DFT results

band alignment in G0W0 (on r2SCAN's bands) predicts that a (001)-oriented surface of SnMoO4F2 (P-1, No. 2) has an IP (G0W0) of 10.86 eV and an electron affinity χ of the lowest-energy surface from G_0W_0 of 5.54 eV. band alignment in G0W0 (on r2SCAN's bands) gives the (0001) surface of LiTlBa2Mg4Cr2O8(PO4)4 (R3) an IP (G0W0) of 10.64 eV and an electron affinity χ of the lowest-energy surface from G_0W_0 of 5.47 eV.